Computed values

compound; space group; case; theory; result
fergusonite CeNbO₄; -; -; DFT-PBEsol; "density of states within about 0.4 eV of the Fermi level 1.348 states/eV per atom; spin polarisation near the Fermi level 71.12 %; largest spin moment on one atom 0.736 μB"
monoclinic AgAu₇CuSn₂; Cm, monoclinic; -0.75% axial strain in the [100] direction; DFT-r2SCAN; "density of states within about 0.4 eV of the Fermi level 0.303 states/eV per atom; energy relative to the unstrained cell 0.072 meV/atom; uniaxial stress, positive in tension -0.251 GPa"
trigonal Pt₃Ni₄Ge₄; P3m1, trigonal; -; vdW-DF3-opt2; density of states within about 0.4 eV of the Fermi level 0.453 states/eV per atom
trigonal Hf₃PtTe₈; P-3m1, trigonal; -; r2SCAN+D3(BJ); density of states within about 0.4 eV of the Fermi level 0.231 states/eV per atom
orthorhombic LaTiO3; Pnma; -; optB88-vdW; density of states within about 0.4 eV of the Fermi level 0.493 states/eV per atom
orthorhombic NbCr₅Mo₆; Immm, orthorhombic; -; DFT-HSE06; density of states within about 0.4 eV of the Fermi level 0.415 states/eV per atom
ScCrO4; Cmcm; -; MS-B86bl; "density of states within about 0.4 eV of the Fermi level 0.375 states/eV per atom; spin polarisation near the Fermi level 100 %; largest spin moment on one atom 0.996 μB"
tetragonal NpSi₃; P4/mmm, tetragonal; +2.4% biaxial strain in (001), no Poisson relaxation; PBEsol+SOC; "density of states within about 0.4 eV of the Fermi level 1.044 states/eV per atom; largest spin moment on one atom 1.648 μB; largest orbital moment on one atom, in size 1.276 μB"
Fe4Pd4Pt5; I4/m; -; BEEF-vdW; "density of states within about 0.4 eV of the Fermi level 0.843 states/eV per atom; spin polarisation near the Fermi level -41.88 %; largest spin moment on one atom 3.084 μB"
orthorhombic Hg₄LaZn; Pmma, orthorhombic; -; DFT-PBEsol; density of states within about 0.4 eV of the Fermi level 0.419 states/eV per atom
Mn4GaAl3; Pmmm; no spin; MVS; density of states within about 0.4 eV of the Fermi level 1.798 states/eV per atom
PdNi4Cu4In3; P3m1; at 3 GPa; AM05; density of states within about 0.4 eV of the Fermi level 0.535 states/eV per atom